## Mo impurity at the (10$\bar{1}$1) symmetric tilt boundary with [1$\bar{2}$10] tilt axis in hexagonal close-packed Ru, substitutional at the most open Ru site, one solute per 0.66 nm²
r²SCAN results
remark: this method missed its lab check
solute binding energy relative to a substitutional site in bulk Ru, negative if bound: -0.23 eV

## Cu at the Ru(0001)/Si-terminated 3C-SiC(111) coincidence interface, one impurity atom per 0.76 nm², near-coincidence match of 4:3 surface cells, in-plane rotation 30°, misfit accommodated by straining SiC 1.4% and 1.4%
RPBE results
remark: not checked against measurements; an idealized interface, with no sites tried inside the SiC
segregation energy at the preferred site with respect to the substitutional position in bulk Ru (negative = exothermic): -0.68 eV

## Ni at the Ru(0001)/TiN(111) coincidence interface with Ti-terminated TiN, one impurity atom per 1.01 nm², near-coincidence match of 16:13 surface cells, in-plane rotation 13.9°, misfit accommodated by straining TiN 0.3% and 0.3%
RPBE results
remark: not checked against measurements; an idealized interface, with no sites tried inside the TiN
segregation energy at the preferred site with respect to the substitutional position in bulk Ru (negative = exothermic): -0.52 eV

## Cu at the coincidence interface of Ru(0001) with bcc Ta(110), substituting on the most open Ru site, one solute atom per 0.76 nm², matched at 6:5 surface cells, rotated by 19.5°, Ta strained by 0.2% and -1.8%
r²SCAN results
remark: not checked against measurements; an idealized interface, with no sites tried inside the Ta
solute binding energy relative to a substitutional site in bulk Ru, negative if bound: -0.51 eV